Calculated properties

With r²SCAN, we obtain for a (103) slab of Os2IrP6 in #58 an E_surf of 1.12 J/m^2.

Calculations on CuSb31O48 in #1 with r2SCANh yield a computed band gap in the presence of spin-orbit coupling of 1.33 eV, a ρ_calc of 5.61 g/cm3 and a decomposition energy ΔEd (compound minus competing phases) of 37 meV per atom.

With HSE06 with spin-orbit coupling, we obtain for MgBeSi2P4 in I-4 a HSE06 direct–fundamental gap difference including SOC of 0.00 eV and a HSE06 band gap reduction due to spin-orbit coupling of 0.02 eV.

With HSE, we obtain for CdBeS2 in #29 a computed Eg (direct) of 3.61 eV.